AgRuF6 (P-31c), 20 GPa
functional: HSE06
net magnetic moment μ: 0.38 Bohr magnetons per atom

Eu2H3Cl (P-3m1), (0001) biaxial strain, ε = +1.6%
functional: LDA+U
highest spin moment of any atom: 6.740 Bohr magnetons

AlCuRu (Imma)
functional: LDA
net magnetic moment μ: 0.00 Bohr magnetons per atom

IrRh4Mo3 (Cmm2)
functional: LDA
N(E) within ~0.2 eV of EF: 0.968 states/eV per atom